Calculated properties

Formula, Space group, Case, Functional, Remark, Result
intermetallic Y₃AuCu₂, P4/mmm, -, PBEsol, -, bulk resistivity at room temperature 24 μΩ-cm
Ba₂IrO₄ (barium iridium oxide), I4/mmm, -0.5% biaxial strain in the (110) plane, r2SCAN, without LO-TO splitting, highest Γ-point phonon frequency 556 cm-1